Calculated properties

| compound | functional | remark | n at 1550 nm |
|---|---|---|---|
| a-Ge–Sb–P–Se (23 at.% Ge, 31 at.% Sb, 7 at.% P and 39 at.% Se) | r²SCAN with HSE06's shift | a learned potential made the glass | 4.314 |
| a-Ge–As–Te (48 at.% Ge, 5 at.% As and 47 at.% Te) | r²SCAN with HSE06's shift | a learned potential made the glass | 4.792 |
| a-Ge–Te–Se (18 at.% Ge, 49 at.% Te and 33 at.% Se) | r²SCAN with HSE06's shift | a learned potential made the glass | 3.599 |
| amorphous Ge35As9Se56 | r²SCAN with HSE06's shift | a learned potential made the glass | 2.843 |
| a-Sb–Se (59 at.% Sb and 41 at.% Se) | r²SCAN with HSE06's shift | a learned potential made the glass | 4.392 |
| a-Ag–Ge–Se–S (17 at.% Ag, 50 at.% Ge, 12 at.% Se and 21 at.% S) | r²SCAN with HSE06's shift | a learned potential made the glass | 4.657 |
| a-Si–Te–Se (44 at.% Si, 38 at.% Te and 18 at.% Se) | r²SCAN with HSE06's shift | a learned potential made the glass | 2.796 |
| a-Ga–Ge–As–Te (15 at.% Ga, 9 at.% Ge, 20 at.% As and 56 at.% Te) | r²SCAN with HSE06's shift | a learned potential made the glass | 3.945 |
| a-Ge–Sb–S (25 at.% Ge, 20 at.% Sb and 55 at.% S) | r²SCAN with HSE06's shift | a learned potential made the glass | 2.776 |
| a-Ga–Ge–Sb–Se (7 at.% Ga, 10 at.% Ge, 53 at.% Sb and 30 at.% Se) | r²SCAN with HSE06's shift | a learned potential made the glass | 4.901 |
| a-GeSbSe (atomic ratio Ge:Sb:Se = 10:60:30) | r²SCAN with HSE06's shift | a learned potential made the glass | 5.163 |
| a-As–Sb–Te–Se (15 at.% As, 10 at.% Sb, 42 at.% Te and 33 at.% Se) | r²SCAN with HSE06's shift | a learned potential made the glass | 3.994 |
| a-GeSeS (atomic ratio Ge:Se:S = 50:25:25) | r²SCAN with HSE06's shift | a learned potential made the glass | 3.299 |
| a-Sb–Te (47 at.% Sb and 53 at.% Te) | r²SCAN with HSE06's shift | a learned potential made the glass | 5.227 |
| a-Sb–Te (13 at.% Sb and 87 at.% Te) | r²SCAN with HSE06's shift | a learned potential made the glass | 4.978 |
| a-Ge–As–Sb–Te (22 at.% Ge, 18 at.% As, 21 at.% Sb and 39 at.% Te) | r²SCAN with HSE06's shift | a learned potential made the glass | 4.811 |